DFT results

## zinc-blende GaAs (space group F-43m), Pt on Ga's site, charge +1, spin 1, about Cs symmetry, nucleus: As with 4 Ga at 2.45 to 2.46 Å, 6.16 Å from the atom with the most spin, mean of 2 alike
HSE06 results
remark: the ground state is unsure; sensitive to the k-mesh; the isotropic part lacks core polarization; in a test radical the isotropic part was over 25% off the all-electron value
⁷⁵As isotropic hyperfine coupling constant a_iso: 19.6 MHz
⁷⁵As dipolar hyperfine coupling A_dip (A∥ = A_iso + 2A_dip): 4.69 MHz